Simulation summary

At the r²SCAN level, substitutional tungsten on the gallium site (WGa) in monoclinic ordered Ga0.125Al0.875N (Cm) (an ordered alloy) shows a d_min(W–N), q = -1 of 2.05 Å, a displacement of W from the lattice site in charge state -1 of 0.54 Å, a d_min(W–N), q = -2 of 2.11 Å and a displacement of W from the lattice site in charge state -2 of 0.25 Å. According to r²SCAN, an O vacancy holding two H in amorphous Ga-Zn oxide (Ga:Zn = 1:2) (Fermi level at the conduction band minimum, against ½O2 and ½H2) (remark: a learned potential made the glass; not checked against measurements) has a SD of E_form over sites (charge state +2) of 0.57 eV and a SD of E_form over sites (charge state 0) of 0.39 eV. At the r²SCAN on r²SCAN+rVV10 geometries level, a C atom (bonded to 2 H, N and C; one of 4 alike) of gaseous tetrakis(ethylmethylamido)tin (Sn(NEtMe)4) (isolated molecule) shows a ground-state partial charge on C from Bader analysis of 0.41 e, a Bader charge of C with the core hole (hole charge included) of -0.75 e and a CLS_max − CLS_min for C 1s over like atoms (initial state) of 0.16 eV. According to LAK + Landauer transport, sulfur on the Co sublattice at the Σ11 (113)[1-10] symmetric tilt grain boundary in fluorite CoSi2 (1.07 solute atoms per nm²) (remark: the same calculation in r2SCAN missed its lab check on pure metals' clean boundaries; may not be converged) has an added area-specific resistance vs. the undoped boundary of 0.1 fΩ m², an area-specific resistance of 2.16 fΩ m², an average electron reflection coefficient of 63.2 % and a conductance per area from the Landauer formula of 0.2921 ×10¹⁵ S/m². According to rev-vdW-DF2, atomic Rh adsorbed on Rh(111) precovered with 6.0 N per nm² (1.01 nm² cell) (remark: the layer has a lower arrangement that the search missed) has an adsorbate net charge from Bader charge analysis of 0.56 e, an adsorption-induced work function shift Δφ of -0.67 eV and an ω_max of the adsorbate (harmonic) of 219 1/cm. At the HSE06 level, Ga on P's site in zinc-blende InP (F-43m) (net spin 1 μB at charge -1 and 0 μB at charge -2) (remark: such energies were too low in their lab check) shows a vertical photoionisation energy for electron release from charge state -2 of 0.50 eV and a vertical transition energy for radiative hole capture, initial charge state -2 of 0.85 eV. According to r²SCAN, Mn-doped tetragonal (P42/nmc) Hf0.5Zr0.5O2 with Mn on 3.12% of cation sites and compensating vacancies on 1.56% of O sites (stress-free, one quasi-random Zr16Hf15MnO63 cell) (remark: not checked against measurements) has a direction-averaged optical permittivity of 4.89. At the r²SCAN+rVV10 level, the reaction O(g) → O(surface) on Pt(111) + 1.2 O/nm² (adsorbed on the bare surface) (0.80 nm² cell) (remark: this method missed its lab check; r2SCAN+rVV10's magnetism here may be an artefact) shows a mean energy of reaction for building up this coverage from zero of -4.18 eV. According to r²SCAN, a Ga atom (bonded to 4 O; 3.75 Å from the defect) at interstitial H (charge -1; as a hydroxyl; nearest metals Zn at 2.4 Å, In at 2.7 Å, In at 2.8 Å, Ga at 2.8 Å and Ga at 3.0 Å) in a-In–Ga–Zn–O with cation ratio In:Ga:Zn = 1:3:2 (remark: such values missed their lab check; a learned potential made the glass; it may ionize in a larger cell; metals trap two of the electrons, and in HSE06 such forms are almost never as stable as charge +1) has a ⁷¹Ga NMR quadrupolar coupling parameter C_Q of 20.1 MHz and an EFG asymmetry parameter η of 0.89. According to transition-state theory on ωB97M-V//r²SCAN+rVV10, the etch step (*O)2Si(OH)2 + H3PO4(g) → (*O)Si(OH)2(OPO(OH)2) + *OH (H3PO4 breaking the Si-O back bond; once the site has reacted with 1 H2O) on hydroxylated α-cristobalite SiO2(101) surface with a single-silanol density of 4.9 OH/nm² (1.63 nm² cell) (remark: r2SCAN+rVV10 missed its lab check on barriers; a higher saddle may lie on the way; the saddle may be that of another motion) has a common logarithm of the reaction frequency per free site in s⁻¹ at 600 °C, gas supplied at 1 Torr of -0.6, a log10 of the first-order rate constant in s⁻¹ for reaction of the adsorbed reactant at 25 °C of -9.4, a log10 of the first-order rate constant in s⁻¹ for reaction of the adsorbed reactant at 250 °C of -0.3 and a log10 of the first-order rate constant in s⁻¹ for reaction of the adsorbed reactant at 600 °C of 4.5. At the DD-PBE0 on HSE06 geometries level, an oxygen vacancy defect (VO) in m-hafnia (charge -1, spin 1/2, on the O site with 4 Hf at a mean 2.20 Å, about C1 symmetry, nucleus: Hf with 6 O at 2.02 to 2.29 Å, 3.27 Å from the atom with the most spin) shows a Voronoi spin population of the atom of 0.104 electrons. According to r²SCAN+rVV10 on rescaled r²SCAN geometries, C bound to the Co vacancy in cubic CoSi (cobalt monosilicide) (P2_13) (remark: not checked against measurements) has a base-10 logarithm of the number of vacancies per host atom needed to bind half of the carbon atoms at 100 °C of -11.3, a base-10 logarithm of the number of vacancies per host atom needed to bind half of the carbon atoms at 400 °C of -6.5 and a base-10 logarithm of the number of vacancies per host atom needed to bind half of the carbon atoms at 800 °C of -4.3.